DFT results

With PBEsol, we obtain for TiCu2Ag2S4 (I-42m) an average volume per atom of 19.0 A^3/atom.
Calculations on Ni5Ti (Cmmm) with r2SCAN+rVV10 yield an average volume per atom of 11.0 A^3/atom.
With HSE12s, we obtain for half-Heusler PtMgSb (F-43m) (biaxially strained by +1% in the (110) plane) an average volume per atom of 20.7 A^3/atom.
Calculations on NiFeRh4La2B2 (I4/mmm) with PBEsol yield an average volume per atom of 14.5 A^3/atom.